triclinic C20H20CoN2O8 (P-1) by r2SCAN+rVV10 -> N-projected mean phonon frequency 726 1/cm, H-projected mean phonon frequency 1674 1/cm, Co-projected mean phonon frequency 203 1/cm, C-projected mean phonon frequency 872 1/cm, O-projected mean phonon frequency 496 1/cm
rhombohedral NaNbO6Sr3 (R-3c) by r2SCAN -> Na-projected mean phonon frequency 225 1/cm, Sr-projected mean phonon frequency 142 1/cm, Nb-projected mean phonon frequency 251 1/cm, O-projected mean phonon frequency 372 1/cm
orthorhombic BS3Tb (Pna2_1) by r2SCAN -> Tb-projected mean phonon frequency 97 1/cm, B-projected mean phonon frequency 624 1/cm, S-projected mean phonon frequency 260 1/cm
cubic AlMgRhZr (F-43m) by r2SCAN -> Mg-projected mean phonon frequency 279 1/cm, Zr-projected mean phonon frequency 183 1/cm, Rh-projected mean phonon frequency 134 1/cm, Al-projected mean phonon frequency 261 1/cm
tetragonal MgMnTe2 (P-4m2) by r2SCAN+rVV10 -> Mg-projected mean phonon frequency 229 1/cm, Mn-projected mean phonon frequency 155 1/cm, Te-projected mean phonon frequency 96 1/cm
AlB2-type B2Y (P6/mmm) by r2SCAN -> Y-projected mean phonon frequency 187 1/cm, B-projected mean phonon frequency 513 1/cm
monoclinic TaW3 (P2/m) by r2SCAN -> Ta-projected mean phonon frequency 167 1/cm, W-projected mean phonon frequency 161 1/cm
orthorhombic O4SnZn2 (Cmmm) by r2SCAN -> Zn-projected mean phonon frequency 185 1/cm, Sn-projected mean phonon frequency 205 1/cm, O-projected mean phonon frequency 452 1/cm
orthorhombic ordered Cd0.25Zn0.75Se (Amm2) by r2SCAN+rVV10 -> Cd-projected mean phonon frequency 109 1/cm, Zn-projected mean phonon frequency 143 1/cm, Se-projected mean phonon frequency 159 1/cm
monoclinic Cu2Ge3O8 (C2/m) by r2SCAN -> Cu-projected mean phonon frequency 193 1/cm, Ge-projected mean phonon frequency 278 1/cm, O-projected mean phonon frequency 498 1/cm
α-CN2Sr by r2SCAN -> Sr-projected mean phonon frequency 128 1/cm, C-projected mean phonon frequency 849 1/cm, N-projected mean phonon frequency 544 1/cm
tetragonal Ba2HfO2S2 (I4/mmm) by r2SCAN -> Ba-projected mean phonon frequency 104 1/cm, Hf-projected mean phonon frequency 131 1/cm, O-projected mean phonon frequency 335 1/cm, S-projected mean phonon frequency 235 1/cm
monoclinic N3PSi (Cc) by r2SCAN -> Si-projected mean phonon frequency 547 1/cm, P-projected mean phonon frequency 579 1/cm, N-projected mean phonon frequency 679 1/cm
monoclinic Al2Cl8Sr (P2/c) by r2SCAN+rVV10 -> Sr-projected mean phonon frequency 104 1/cm, Al-projected mean phonon frequency 367 1/cm, Cl-projected mean phonon frequency 171 1/cm
monoclinic CaFeLaO6Ti (Pc) by r2SCAN+U -> Ca-projected mean phonon frequency 195 1/cm, La-projected mean phonon frequency 128 1/cm, Fe-projected mean phonon frequency 251 1/cm, Ti-projected mean phonon frequency 315 1/cm, O-projected mean phonon frequency 396 1/cm
hexagonal CKO5Pu (P6_3/mmc) by r2SCAN -> K-projected mean phonon frequency 110 1/cm, Pu-projected mean phonon frequency 136 1/cm, C-projected mean phonon frequency 1017 1/cm, O-projected mean phonon frequency 468 1/cm
W3MoS8 (P-6m2) by r2SCAN+rVV10 -> W-projected mean phonon frequency 177 1/cm, Mo-projected mean phonon frequency 247 1/cm, S-projected mean phonon frequency 334 1/cm
MnGe(BO3)2 (R-3) by r2SCAN+U -> Mn-projected mean phonon frequency 181 1/cm, Ge-projected mean phonon frequency 282 1/cm, B-projected mean phonon frequency 906 1/cm, O-projected mean phonon frequency 546 1/cm
rhombohedral NiS6Ti3 (R-3) by r2SCAN -> Ni-projected mean phonon frequency 133 1/cm, Ti-projected mean phonon frequency 198 1/cm, S-projected mean phonon frequency 268 1/cm
orthorhombic Ba2MoO5 (Pna2_1) by r2SCAN -> Ba-projected mean phonon frequency 99 1/cm, Mo-projected mean phonon frequency 273 1/cm, O-projected mean phonon frequency 394 1/cm
monoclinic BaMo2O9Te by r2SCAN -> Ba-projected mean phonon frequency 81 1/cm, Mo-projected mean phonon frequency 271 1/cm, Te-projected mean phonon frequency 177 1/cm, O-projected mean phonon frequency 439 1/cm
tetragonal Al4La (I4/mmm) by r2SCAN -> La-projected mean phonon frequency 88 1/cm, Al-projected mean phonon frequency 237 1/cm
monoclinic MnN2Sr (P2_1/c) by r2SCAN -> average phonon frequency 318 1/cm, Debye temperature from the first moment of the phonon density of states 610 K, maximum phonon gap width Δω_max 73 1/cm, zero-point energy 59.1 meV atom⁻¹, constant-volume specific heat capacity at 298 K 0.466 J g⁻¹ K⁻¹
tetragonal Al2BeN4Si (I-42m) by r2SCAN -> Be-projected mean phonon frequency 550 1/cm, Al-projected mean phonon frequency 458 1/cm, Si-projected mean phonon frequency 529 1/cm, N-projected mean phonon frequency 649 1/cm
In2BiSb (I-42d) by r2SCAN+rVV10 -> average phonon frequency 106 1/cm, Debye temperature from the first moment of the phonon density of states 203 K, maximum phonon gap width Δω_max 10 1/cm, zero-point energy 19.7 meV atom⁻¹, constant-volume specific heat capacity at 298 K 0.173 J g⁻¹ K⁻¹
orthorhombic AsCaPSrZn (Cmc2_1) by r2SCAN -> Sr-projected mean phonon frequency 107 1/cm, Ca-projected mean phonon frequency 195 1/cm, Zn-projected mean phonon frequency 132 1/cm, As-projected mean phonon frequency 146 1/cm, P-projected mean phonon frequency 235 1/cm
orthorhombic BaIn2 (Imma) by r2SCAN -> Ba-projected mean phonon frequency 76 1/cm, In-projected mean phonon frequency 94 1/cm
tetragonal BiCs2SbSr2 (P4mm) by r2SCAN+rVV10 -> Cs-projected mean phonon frequency 42 1/cm, Sr-projected mean phonon frequency 105 1/cm, Bi-projected mean phonon frequency 61 1/cm, Sb-projected mean phonon frequency 83 1/cm
hexagonal HfMoP (P-62m) by r2SCAN -> Hf-projected mean phonon frequency 127 1/cm, Mo-projected mean phonon frequency 215 1/cm, P-projected mean phonon frequency 336 1/cm
monoclinic AsSe2 (C2) by r2SCAN+rVV10 -> As-projected mean phonon frequency 155 1/cm, Se-projected mean phonon frequency 134 1/cm
rhombohedral Cl18LuNb6 (R-3) by r2SCAN+rVV10 -> Lu-projected mean phonon frequency 104 1/cm, Nb-projected mean phonon frequency 209 1/cm, Cl-projected mean phonon frequency 204 1/cm
hexagonal Laves phase Be2Fe by r2SCAN -> Fe-projected mean phonon frequency 236 1/cm, Be-projected mean phonon frequency 549 1/cm